Calculations on the B_Al-Ga_Al complex in aluminium nitride (AlN) (charge +1, spin 1/2, about C1 symmetry, nucleus: N with 4 Al at 1.87 to 1.90 Å, 2.9 Å from the atom with the most spin, the lower in isotropic coupling's size of 2 such) with HSE yield a ¹⁴N isotropic hyperfine coupling constant of 3.63 MHz, a ¹⁴N anisotropic hyperfine constant b (A∥ = a + 2b) of 2.23 MHz, a CQ(¹⁴N) of 0.10 MHz, a ηQ of 0.61, a N↑ − N↓ in the atom's Voronoi cell of 0.038 electrons and a net s-electron spin within the atom's projector augmented-wave sphere of 0.002 electrons.